Crystal	Space group	Functional	Result
BaCuF6	R-3m	r2SCAN meta-GGA	electric field gradient (EFG) V$_{zz}$ at barium nuclei -3.12 ×10²¹ V/m²; electric field gradient asymmetry η at the barium nucleus 0.00; absolute value of the nuclear quadrupole coupling constant of barium 17.8 MHz; frequency of the uppermost Ba NQR line 8.90 MHz; electric field gradient (EFG) V$_{zz}$ at copper nuclei 0.35 ×10²¹ V/m²; electric field gradient asymmetry η at the copper nucleus 0.00
Ti$_{4}$Nb$_{2}$C$_{3}$As$_{3}$	C2/c	r2SCAN meta-GGA	electric field gradient (EFG) V$_{zz}$ at niobium nuclei 1.01 ×10²¹ V/m²; electric field gradient asymmetry η at the niobium nucleus 0.52; absolute value of the nuclear quadrupole coupling constant of niobium 7.82 MHz; frequency of the uppermost Nb NQR line 1.27 MHz
Sr$_{2}$Pt$_{3}$Zn$_{6}$	P$\bar{6}$2m	r2SCAN meta-GGA	electric field gradient (EFG) V$_{zz}$ at strontium nuclei -1.68 ×10²¹ V/m²; electric field gradient asymmetry η at the strontium nucleus 0.00; absolute value of the nuclear quadrupole coupling constant of strontium 12.4 MHz; frequency of the uppermost Sr NQR line 2.06 MHz
Ca2GaSn	Amm2	r2SCAN meta-GGA	electric field gradient (EFG) V$_{zz}$ at gallium nuclei -2.61 ×10²¹ V/m²; electric field gradient asymmetry η at the gallium nucleus 0.11; absolute value of the nuclear quadrupole coupling constant of gallium 10.8 MHz; frequency of the uppermost Ga NQR line 5.41 MHz; electric field gradient (EFG) V$_{zz}$ at tin nuclei -6.46 ×10²¹ V/m²; electric field gradient asymmetry η at the tin nucleus 0.97
Nb$_{3}$TeBr$_{4}$Cl$_{3}$	P3m1	r2SCAN+rVV10	electric field gradient (EFG) V$_{zz}$ at niobium nuclei -8.39 ×10²¹ V/m²; electric field gradient asymmetry η at the niobium nucleus 0.13; absolute value of the nuclear quadrupole coupling constant of niobium 64.9 MHz; frequency of the uppermost Nb NQR line 10.8 MHz; electric field gradient (EFG) V$_{zz}$ at tellurium nuclei -2.60 ×10²¹ V/m²; electric field gradient asymmetry η at the tellurium nucleus 0.00
PuPd$_{2}$GeSi	I4mm	r2SCAN meta-GGA	electric field gradient (EFG) V$_{zz}$ at palladium nuclei -0.44 ×10²¹ V/m²; electric field gradient asymmetry η at the palladium nucleus 0.88; absolute value of the nuclear quadrupole coupling constant of palladium 7.01 MHz; frequency of the uppermost Pd NQR line 1.89 MHz; electric field gradient (EFG) V$_{zz}$ at germanium nuclei 4.10 ×10²¹ V/m²; electric field gradient asymmetry η at the germanium nucleus 0.32
CsAgMnCl6	P312	r2SCAN+U+rVV10	electric field gradient (EFG) V$_{zz}$ at manganese nuclei 0.31 ×10²¹ V/m²; electric field gradient asymmetry η at the manganese nucleus 0.00; absolute value of the nuclear quadrupole coupling constant of manganese 2.51 MHz; frequency of the uppermost Mn NQR line 0.752 MHz; electric field gradient (EFG) V$_{zz}$ at chlorine nuclei 14.0 ×10²¹ V/m²; electric field gradient asymmetry η at the chlorine nucleus 0.70
NiCr$_{2}$S$_{4}$	C2/m	r2SCAN meta-GGA	electric field gradient (EFG) V$_{zz}$ at nickel nuclei -1.69 ×10²¹ V/m²; electric field gradient asymmetry η at the nickel nucleus 0.81; absolute value of the nuclear quadrupole coupling constant of nickel 6.60 MHz; frequency of the uppermost Ni NQR line 3.64 MHz; electric field gradient (EFG) V$_{zz}$ at chromium nuclei -1.19 ×10²¹ V/m²; electric field gradient asymmetry η at the chromium nucleus 0.20
ScIn$_{4}$Cl$_{7}$	C2/m	r2SCAN+rVV10	electric field gradient (EFG) V$_{zz}$ at scandium nuclei 3.27 ×10²¹ V/m²; electric field gradient asymmetry η at the scandium nucleus 0.42; absolute value of the nuclear quadrupole coupling constant of scandium 17.4 MHz; frequency of the uppermost Sc NQR line 3.66 MHz
BaNiP	Cmce	r2SCAN meta-GGA	electric field gradient (EFG) V$_{zz}$ at barium nuclei -4.30 ×10²¹ V/m²; electric field gradient asymmetry η at the barium nucleus 0.77; absolute value of the nuclear quadrupole coupling constant of barium 24.5 MHz; frequency of the uppermost Ba NQR line 13.4 MHz; electric field gradient (EFG) V$_{zz}$ at nickel nuclei -3.61 ×10²¹ V/m²; electric field gradient asymmetry η at the nickel nucleus 0.26
PuOs$_{2}$	Fd$\bar{3}$m	r2SCAN meta-GGA	electric field gradient (EFG) V$_{zz}$ at plutonium nuclei 0.00 ×10²¹ V/m²
Cs$_{5}$SbO	Immm	r2SCAN+rVV10	electric field gradient (EFG) V$_{zz}$ at antimony nuclei 9.24 ×10²¹ V/m²; electric field gradient asymmetry η at the antimony nucleus 0.40; absolute value of the nuclear quadrupole coupling constant of antimony 121 MHz; frequency of the uppermost Sb NQR line 35.4 MHz; electric field gradient (EFG) V$_{zz}$ at oxygen nuclei 1.82 ×10²¹ V/m²; electric field gradient asymmetry η at the oxygen nucleus 0.21
SnBiSb$_{2}$	R$\bar{3}$m	r2SCAN+rVV10	electric field gradient (EFG) V$_{zz}$ at tin nuclei 0.51 ×10²¹ V/m²; electric field gradient asymmetry η at the tin nucleus 0.00; electric field gradient (EFG) V$_{zz}$ at bismuth nuclei 0.49 ×10²¹ V/m²; electric field gradient asymmetry η at the bismuth nucleus 0.00; absolute value of the nuclear quadrupole coupling constant of bismuth 5.05 MHz; frequency of the uppermost Bi NQR line 0.842 MHz
Tl$_{2}$Cu$_{3}$CrF$_{12}$	C2/m	r2SCAN+U	electric field gradient (EFG) V$_{zz}$ at thallium nuclei 1.79 ×10²¹ V/m²; electric field gradient asymmetry η at the thallium nucleus 0.69; electric field gradient (EFG) V$_{zz}$ at chromium nuclei -11.5 ×10²¹ V/m²; electric field gradient asymmetry η at the chromium nucleus 0.04; absolute value of the nuclear quadrupole coupling constant of chromium 41.8 MHz; frequency of the uppermost Cr NQR line 20.9 MHz
ScZrCu3	C2/m	r2SCAN meta-GGA	electric field gradient (EFG) V$_{zz}$ at scandium nuclei -1.01 ×10²¹ V/m²; electric field gradient asymmetry η at the scandium nucleus 0.66; absolute value of the nuclear quadrupole coupling constant of scandium 5.39 MHz; frequency of the uppermost Sc NQR line 1.10 MHz; electric field gradient (EFG) V$_{zz}$ at zirconium nuclei 5.35 ×10²¹ V/m²; electric field gradient asymmetry η at the zirconium nucleus 0.57
Ba3Co3(TeO6)(PO4)2	P321	r2SCAN+U	electric field gradient (EFG) V$_{zz}$ at barium nuclei -4.91 ×10²¹ V/m²; electric field gradient asymmetry η at the barium nucleus 0.96; absolute value of the nuclear quadrupole coupling constant of barium 28.0 MHz; frequency of the uppermost Ba NQR line 16.0 MHz; electric field gradient (EFG) V$_{zz}$ at cobalt nuclei 5.79 ×10²¹ V/m²; electric field gradient asymmetry η at the cobalt nucleus 0.28